Simulation summary

We ran DD-PBE0 on HSE06 geometries on As on Si's site next to Pt on Si's site in diamond cubic Si (space group Fd-3m) (charge -1, spin 1, about C3v symmetry, nucleus: Si with 4 Si at 2.36 Å, 5.93 Å from the atom with the most spin, mean of 6 alike) (remark: the ground state is unsure; sensitive to the k-mesh; the isotropic part lacks core polarization) and found that its isotropic ²⁹Si hyperfine coupling a is -22.0 MHz and its axial ²⁹Si hyperfine coupling b (A∥ = a + 2b) is -2.06 MHz.
When HNCO adsorbed on the clean Cu(111) surface (coverage 1.14 per nm², intact) is calculated with vdW-DF2 (remark: the same calculation in r2SCAN+rVV10 missed its lab check), the adsorption energy (negative if bound) is 0.22 eV.
When Sn replacing one Ge atom in isolated 1L puckered GeSe is calculated with hybrid DFT (HSE06) (remark: not checked against measurements), the formation energy when neutral (from α-Sn and diamond-structure Ge) is -0.38 eV.
When the sublimation 1/2 Ti2(OiPr)6Cl2(s) → TiC9ClH21O3(g) (molecular crystal, space group P43212, 4 formula units per primitive cell) is calculated with PBE0-D4//rev-vdW-DF2 (remark: the same calculation in rev-vdW-DF2 missed its lab check on differences between like compounds), the static sublimation energy (no vibrations) is 96.2 kJ/mol and the sublimation enthalpy at 298 K is 91.7 kJ/mol.
When the (N_O–N_O) defect complex in m-hafnia (charge +2, spin 1, on the O site with 3 Hf at a mean 2.08 Å and the O site with 3 Hf at a mean 2.08 Å, about C1 symmetry, nucleus: O with 3 Hf at 2.06 to 2.11 Å, 2.66 Å from the atom with the most spin, mean of 2 alike) is calculated with hybrid DFT (HSE06), the net p spin on the atom (in its PAW sphere) is 0.019 electrons.
We ran DFT (r2SCAN) on an extra Co atom in porous organosilicate glass (SiCOH) with two methyl groups to three Si (charge -1, mean over cells' lowest sites) (remark: this method missed its lab check; the glass is a bond-switching model) and found that its distance from Co to its nearest atom is 1.68 Å.
When the reaction HfCl4 → HfCl3* + Cl* on bare Rh(111) (0.99 nm² cell) is calculated with rev-vdW-DF2//r²SCAN+rVV10 (remark: r2SCAN+rVV10 missed its lab check on barriers; its electronic state is in doubt; r2SCAN+rVV10's magnetism here may be an artefact), the activation barrier (from the adsorbed state) is 0.19 eV and the transition-state energy (relative to the separated reactants) is -1.93 eV.
We ran PW6B95-D3(BJ)//ωB97X-D3(BJ) on the reactant complex of the gas-phase reaction Mo(cyclo[CH2CHCHCHCHCHCH])(CO)2 + Si(OH)2(OSiH3)2 → MoH(cyclo[CH2CHCHCHCHCHCH])(OSi(OH)(OSiH3)2)(CO)2 (singlet; second reactant: a molecular model of a geminal silanol; surface modeled: silica) (remark: not checked against measurements) and found that its enthalpy at 298 K relative to the separated reactants is -118.3 kJ/mol.
We ran harmonic transition-state theory on RPBE//rev-vdW-DF2 on the elementary step TiI4* + AlI2* → AlI3* + TiI3* on the Al-terminated (110) surface of γ-TiAl (remark: may include the slab's own magnetism; an adsorbed state has a lower form, perhaps behind a barrier; the path may rise further; a lower minimum lies just before the saddle; only an estimate, as no saddle converged; a reactant or product has no intact minimum; further bonds break past the saddle) and found that its log10 of the forward rate constant in s⁻¹ (200 °C, per site at unit coverages) is 8.8, its log10 of the forward rate constant in s⁻¹ (300 °C, per site at unit coverages) is 9.4 and its log10 of the forward rate constant in s⁻¹ (400 °C, per site at unit coverages) is 9.8.
When an In atom (bonded to 5 O; 3.78 Å from the defect) at an O vacancy (charge +2; the missing O was bonded to 2 In and 2 Zn; nearest metals In at 2.4 Å, Zn at 2.4 Å, In at 2.4 Å, Zn at 2.5 Å and Zn at 3.2 Å) in InGaZnO4 quenched into the amorphous state at 270 K ps⁻¹ is calculated with DFT (r2SCAN) (remark: not checked against measurements; a learned potential made the glass; without the cell's charged background, about 0.2 eV higher per unit of positive charge; with the core hole its sign may differ), the initial-state In 1s binding-energy shift (relative to its element's mean in the defect-free film) is 0.04 eV and the initial-state In 1s binding-energy shift (relative to the same atom without the defect) is 0.34 eV.
When the Si_Zr defect in monoclinic zirconium dioxide (space group P2_1/c, no. 14) (charge -1, spin 1/2, about C1 symmetry, nucleus: Si with 3 O at 1.66 to 1.69 Å, part of the defect and with the most spin) is calculated with hybrid DFT (HSE06) (remark: the isotropic part lacks core polarization), the isotropic ²⁹Si hyperfine coupling a is -1640 MHz and the axial ²⁹Si hyperfine coupling b (A∥ = a + 2b) is -60.3 MHz.
When V_O in a TaN(001)/m-HfO2(001)/TaN(001) stack (4.4 Å from the electrode's outer plane at interface 1, in the monoclinic HfO2, at a site bonded to 3 Hf, 7.5×10¹³ per cm²) is calculated with DFT (r2SCAN) (remark: one site in one model; unstable Bader basins), the number of Bader electrons that the electrode gains from the defect is -0.02.
We ran DLPNO-CCSD(T)/CBS//B3LYP-D4 plus ωB97M-V/SMD solvation on the splitting of the silicon model compound Si(SiH3)(OH)2-SiH3 at the Si-Si bond by NH3 in water (3 further explicit waters, etchant at 1 mol/L, associative path) (remark: this method missed its lab check) and found that its Gibbs energy of the product complex relative to the separated reactants (25 °C) is -55.0 kJ/mol.
We ran r²SCAN+rVV10 on the reaction Al-O + H2O → Al-OH + H-O of one molecule with one Al-O bond in amorphous-phase Zr2Al2O7 (at one 2.08 Å bond picked as typical, with the attacked Al bonded to 5 O, and the leaving O to 2 Al and 2 Zr at angles of 91°, 94° and 109° to the bond) (remark: not checked against measurements; a learned potential made the glass; other bonds change too; the search is unsure in glasses with a metal) and found that its energy of the molecule beside the bond before it reacts (relative to the free gas and the empty glass) is 0.85 eV.
When indium-doped GaN, hexagonal BN-like polymorph with planarity enforced, 33.3% cation-site doping (clamped to the wurtzite phase's (0001) plane at -3% biaxial strain, one quasi-random Ga32In16N48 cell) is calculated with r²SCAN+rVV10, the volume per cation site is 26.79 Å³, the c/a ratio is 1.894 and the mean in-plane stress (positive if tensile) is -11.9 GPa.
We ran ωB97M-V//ωB97X-D3(BJ) on gaseous PdI (name: palladium monoiodide) (remark: not checked against measurements; includes a large, rough spin-orbit shift; probably a little low, as the bonds to iodine come out too short) and found that its vertical electron affinity is 2.17 eV and its anion vertical detachment energy is 2.19 eV.
When the etch step (*O)3SiF + H(g) → (*O)2SiHF + *O• (H• breaking the Si-O back bond, from the Si side) on α-cristobalite SiO2(101) with 4.9 F per nm² (1.63 nm² cell) is calculated with r²SCAN+rVV10 (remark: the saddle may be that of another motion), the Si-H distance at the transition state (a bond that the reaction forms) is 1.46 Å and the Si-O distance at the transition state (a bond that the reaction breaks) is 2.83 Å.
When a single gas-phase pair of neutral Mn and Ga atoms (lowest electronic state found, head-on collision, by centre-of-mass energy) is calculated with scalar-relativistic CCSD(T) (remark: not checked against measurements), the distance of closest approach (at 1 eV) is 2.059 Å, the distance of closest approach (at 3 eV) is 1.808 Å, the distance of closest approach (at 10 eV) is 1.523 Å, the distance of closest approach (at 100 eV) is 0.991 Å, the distance of closest approach (at 300 eV) is 0.755 Å and the distance of closest approach (at 1000 eV) is 0.532 Å.
When the As_Al defect in α-aluminum oxide (charge -3, spin 1/2, about C1 symmetry, nucleus: O with 4 Al at 1.83 to 2.00 Å, 2.89 Å from the atom with the most spin) is calculated with DD-PBE0 on HSE06 geometries (remark: this charge is never the stable one), the isotropic ¹⁷O hyperfine coupling a is -64.8 MHz, the axial ¹⁷O hyperfine coupling b (A∥ = a + 2b) is -6.31 MHz, the quadrupole coupling eQVzz/h of ¹⁷O is 2.22 MHz and the net spin on the atom (in its Voronoi cell) is 0.065 electrons.
When the (V_O–V_Ti) defect complex in rutile (titanium dioxide) (charge -2, atom: O with 2 Ti at 1.82 Å, 2.0 Å from the defect) is calculated with DFT (r2SCAN), the Bader charge of O (ground state) is -1.00 e and the change in the Bader charge of O (from the perfect crystal) is 0.17 e.
We ran DFT (PBEsol) on CaTiO3 (perovskite) ((001) film clamped to the lattice of SrMoO3, space group Pmn21, pseudocubic axes a ≤ b, single domain at 0 K and fixed strain) (remark: the same calculation in r2SCAN+rVV10 missed its lab check; the cell is polar, so this may be a frozen ferroelectric's response; r2SCAN+rVV10 overestimates undoped CaTiO3's permittivity) and found that its lowest principal static permittivity is 31.1, its middle principal static permittivity is 38.6 and its highest principal static permittivity is 47.2.
When Ca/Hf co-doped zinc-blende GaN (12.5% Ca and 12.5% Hf, as fractions of cation sites) (stress-free, one quasi-random Ga36Ca6Hf6N48 cell) is calculated with r²SCAN+rVV10 (remark: not checked against measurements), the energy relative to the wurtzite phase is 36.7 meV per formula unit.
When Sc on Ga's site next to a vacancy of Ga in wurtzite GaN (space group P63mc) (net spin 2 μB at charge -1 and 1 μB at charge -2) is calculated with DD-r²SCAN (remark: such barriers missed their lab check, and real ones can be far lower), the Marcus capture barrier (electron capture at charge -1) is 0.36 eV and the Marcus capture barrier (hole capture at charge -2) is 0.85 eV.
When HfRh3B (space group Pm-3m, no. 221) (r2SCAN structure) is calculated with LAK + Boltzmann transport with a constant mean free path (remark: not checked against measurements; its Fermi surface is small, so slight doping could change this greatly; it has a gap, or nearly one, in some functional, so may be no metal), the transverse orbital magnetoresistance Δρ/ρ (averaged over three axes, with field times mean free path at 100 T nm) is 5.7 %, the transverse orbital magnetoresistance Δρ/ρ (averaged over three axes, with field times mean free path at 1000 T nm) is 180 %, the longitudinal orbital magnetoresistance Δρ/ρ (averaged over three axes, with field times mean free path at 100 T nm) is 0.11 % and the longitudinal orbital magnetoresistance Δρ/ρ (averaged over three axes, with field times mean free path at 1000 T nm) is 1.3 %.